Formula, Symmetry, Functional, Result, measured
AgCr5S8, P2_1/m, r²SCAN, crystal density 4.06 g/cc; ΔE vs. competing phases 22 meV/atom; energy of cohesion 4.07 eV atom⁻¹, -
BaPd2Zn2, Fddd, r2SCAN+rVV10, crystal density 7.38 g/cc; ΔE vs. competing phases 50 meV/atom; energy of cohesion 3.42 eV atom⁻¹; density of states at the Fermi level 0.44 per eV per atom, -
Cs3AgTe2, R-3c, r2SCAN+rVV10, crystal density 4.08 g/cc; ΔE vs. competing phases 39 meV/atom; energy of cohesion 2.73 eV atom⁻¹, -
NiV11O18, P1, HSE06, crystal density 5.01 g/cc; ΔE vs. competing phases 19 meV/atom, -
spinel zinc gallate, -, r2SCAN+rVV10, crystal density 6.20 g/cc; ΔE vs. competing phases -62 meV/atom; energy of cohesion 4.77 eV atom⁻¹, "density = 6.08 g/cm³ (spinel, X-ray density)"
ScMnGe, Pnma, r²SCAN, crystal density 5.48 g/cc; ΔE vs. competing phases -53 meV/atom; energy of cohesion 4.40 eV atom⁻¹; density of states at the Fermi level 0.64 per eV per atom, -
Hg2CdSeS2, Cmc2_1, r²SCAN, crystal density 6.75 g/cc; ΔE vs. competing phases 33 meV/atom; energy of cohesion 2.14 eV atom⁻¹, -
full-Heusler Ni2ZrSn, -, r²SCAN, crystal density 8.84 g/cc; ΔE vs. competing phases 79 meV/atom; energy of cohesion 5.03 eV atom⁻¹; density of states at the Fermi level 0.51 per eV per atom, "density = 8.82 g/cm³ (MnCu2Al type (Heusler), X-ray density, X-ray powder diffraction)"
V2Mn3Ga, Cmmm, r²SCAN, crystal density 6.80 g/cc; ΔE vs. competing phases 3 meV/atom; energy of cohesion 3.93 eV atom⁻¹; density of states at the Fermi level 0.40 per eV per atom, -
CaNi2Cu3, P6/mmm, r²SCAN, crystal density 6.88 g/cc; ΔE vs. competing phases 25 meV/atom; energy of cohesion 3.92 eV atom⁻¹; density of states at the Fermi level 0.45 per eV per atom, -
AgSbTeO6, P-31c, r²SCAN, crystal density 6.06 g/cc; ΔE vs. competing phases -23 meV/atom; energy of cohesion 3.82 eV atom⁻¹, -
Sn2As2Te5, P-3m1, r2SCAN+rVV10, crystal density 6.39 g/cc; ΔE vs. competing phases 31 meV/atom; energy of cohesion 2.92 eV atom⁻¹, -
Ca7CdHf12O32, Cm, r²SCAN, crystal density 6.93 g/cc; ΔE vs. competing phases 67 meV/atom; energy of cohesion 7.05 eV atom⁻¹, -
CsCl-type LiPd, Pm-3m, r²SCAN, crystal density 7.26 g/cc; ΔE vs. competing phases 23 meV/atom; energy of cohesion 3.23 eV atom⁻¹; density of states at the Fermi level 0.28 per eV per atom, -
Cu8Ga7TaO16, P1, r²SCAN, crystal density 6.39 g/cc; ΔE vs. competing phases 243 meV/atom; energy of cohesion 4.66 eV atom⁻¹, -
Ba3Ca3Mo2N8, P212121, r²SCAN, crystal density 4.76 g/cc; ΔE vs. competing phases 15 meV/atom; energy of cohesion 5.03 eV atom⁻¹, -
Sr2Pd3As3, Cmcm, r²SCAN, crystal density 6.91 g/cc; ΔE vs. competing phases 190 meV/atom; energy of cohesion 3.82 eV atom⁻¹; density of states at the Fermi level 0.62 per eV per atom, -
Y2MnFeO6, P2_1/c, r²SCAN, crystal density 5.71 g/cc; ΔE vs. competing phases 14 meV/atom; energy of cohesion 6.23 eV atom⁻¹, -
rubidium metaborate, R-3c, r²SCAN, crystal density 3.30 g/cc; ΔE vs. competing phases -51 meV/atom; energy of cohesion 5.60 eV atom⁻¹, -
Co3Be5, Cmmm, r²SCAN, crystal density 5.55 g/cc; ΔE vs. competing phases -5 meV/atom; energy of cohesion 4.37 eV atom⁻¹; density of states at the Fermi level 0.20 per eV per atom, -
Cu2CdSnTe2S2, Fmm2, r²SCAN, crystal density 5.52 g/cc; ΔE vs. competing phases 58 meV/atom; energy of cohesion 3.17 eV atom⁻¹, -
mercury(II) hydroxide fluoride, P2_12_12_1, r2SCAN+rVV10, crystal density 7.93 g/cc; ΔE vs. competing phases -13 meV/atom; energy of cohesion 2.87 eV atom⁻¹, -
Mg6PdIn3, P4/mmm, r²SCAN, crystal density 4.68 g/cc; ΔE vs. competing phases 38 meV/atom; energy of cohesion 2.38 eV atom⁻¹; density of states at the Fermi level 0.32 per eV per atom, -
BaAl2Si2, I4/mmm, r²SCAN, crystal density 3.57 g/cc; ΔE vs. competing phases 10 meV/atom; energy of cohesion 4.07 eV atom⁻¹; density of states at the Fermi level 0.19 per eV per atom, -